First-principles data

Compound; Symmetry; Case; Functional; Remark; Result
NbW; Cmmm; (100) slab, t_film = 8.0 Å; DFT-PBE; -; work function 3.8 eV
InCu3O2; R-3m; neutral Cu vacancy, 24-atom cell; PBE+rVV10L; doubtful; density of states within about 0.4 eV of the Fermi level 0.161 states/eV per atom